With r2SCAN+SOC, we obtain for Hf₄AuC₂P (P6̄m2, #187) a formation energy of -1.04 eV/atom.

With HSE06, we obtain for YScSe₂ (R3m, #160) a formation energy of -1.88 eV/atom.

With PBEsol, we obtain for MgRh₃B (Amm2, #38) a formation energy of -0.36 eV/atom.

With AM05, we obtain for HfTaAg (P4/nmm, #129) a formation energy of -0.08 eV/atom.

Calculations on ordered Sr₀.₈Ca₀.₂Te (I4/mmm, #139) with AM05 (remark: doubtful: it includes the strain energy of another functional's geometry) yield a formation energy of -1.67 eV/atom.

Calculations on Pt₂S₂SeTe (P3m1, #156) with rev-vdW-DF2 yield a formation energy of -0.39 eV/atom.

Calculations on Y₂Ir₂Zn (Immm, #71) with OFR2 (remark: doubtful: it includes the strain energy of another functional's geometry) yield a formation energy of -0.81 eV/atom.

Calculations on SrPt₂Cu₃ (P6/mmm, #191) with SevenNet-l3i5 (machine-learned potential) yield a formation energy of -0.37 eV/atom.

Calculations on ordered Hg₀.₂Zn₀.₈S (I4̄m2, #119) with PBEsol yield a formation energy of -0.69 eV/atom.

Calculations on Li2BaGeSe2S2 (Fmm2) with r2SCAN yield a formation energy of -1.40 eV/atom.

With optB88-vdW, we obtain for LiZn₂AlSe₄ (I4̄2m, #121) (remark: doubtful: it includes the strain energy of another functional's geometry) a formation energy of -0.94 eV/atom.

Calculations on MgLa₂TiO₆ (C2/m, #12) with r2SCAN yield a formation energy of -3.63 eV/atom.